- SiH$_2$I$_2$* dissociation into SiH$_2$I* and I* on Si-terminated Mo$_3$Si(110) with 7.4 preadsorbed Br atoms per nm², simulation cell of 1.35 nm² in the surface plane: r2SCAN+rVV10//rev-vdW-DF2 (remark: not checked against measurements; the layer rearranges into a higher form than its reference, and a lower one may exist) ΔE$_r$ (each adsorbed species calculated separately) 0.99 eV
- the reaction IrF* → Ir* + F* on Ir(111) precovered with 23.3 B per nm², 1.03 nm² cell: RPBE//rev-vdW-DF2 (remark: this method puts whole depositions too far uphill; the surface itself rearranges; the search may have missed a lower arrangement of the layer) ΔE$_r$ (each adsorbed species calculated separately) -0.77 eV
- the reaction O2* → 2 O* on Rh(111) precovered with 9.9 O per nm², 1.01 nm² cell: optB88-vdW//rev-vdW-DF2 (remark: not checked against measurements; the layer rearranges into a higher form than its reference, and a lower one may exist; the search may have missed a lower arrangement of the layer) ΔE$_r$ (each adsorbed species calculated separately) -1.55 eV
- reaction Si$_2$H$_6$* → SiH$_3$SiH$_2$* + H* on Si-terminated tetragonal MoSi$_2$(112) precovered with 2.4 (CH$_3$)$_3$CN per nm², simulation cell of 1.65 nm² in the surface plane: rev-vdW-DF2 (remark: not checked against measurements) ΔE$_r$ (each adsorbed species calculated separately) -0.79 eV
- α-cristobalite SiO$_2$(101) surface with 4.9 single silanol groups/nm², reaction O-AlMe(OiPr)* + N2H4 → O-Al(OiPr)(NHNH2)* + CH4 (co-reactant's ligand exchange; following O-H* + AlMe2(OiPr) → O-AlMe(OiPr)* + CH4; the grafted Al is bonded to one O and one OH of the surface), periodic cell with a 1.63 nm² cross section: rev-vdW-DF2//r2SCAN+rVV10 (remark: not checked against measurements) ΔE from infinitely separated reactants to infinitely separated products -0.63 eV, net energy change from isolated reactants to isolated products at the most favorable site examined -1.12 eV, ΔE$_{rxn}$ from separated reactants to products still adsorbed on the surface -0.79 eV, desorption energy of the gaseous byproduct 0.16 eV
- β-Si3N4(0001) with 6.0 Cl and 6.0 NH per nm², etch step (*N)2(*NH)SiCl + HF(g) + H2O(g) → (*N)2SiClF + *NH2 + H2O(g) (HF breaking the Si-N back bond (to *NH), with H2O as the proton's relay), 1.50 nm² cell: RPBE//r2SCAN+rVV10 (remark: not checked against measurements; the path runs on past a lower adduct) relative energy of the separated products (separated reactants = 0) 1.77 eV, E(adsorbed products) − E(separated reactants) 1.77 eV, desorption energy E$_{des}$ of the volatile product 0.00 eV
- SiIN(CH$_3$)$_2$* → N(CH$_3$)$_2$* + SiI* on the Si/Ti-terminated C54-TiSi$_2$(131) surface, indexed with a < b < c: RPBE//rev-vdW-DF2 (remark: not checked against measurements; a bond is so stretched that an adsorbate may be little more than its pieces) ΔE$_r$ (each adsorbed species calculated separately) 0.06 eV
- loss of one H atom from adsorbed CH$_3$CH to the Hf/N-terminated HfN(100) surface, leaving CH$_2$CH* and H*: optB88-vdW//rev-vdW-DF2 (remark: not checked against measurements) ΔE$_r$ (each adsorbed species calculated separately) -0.29 eV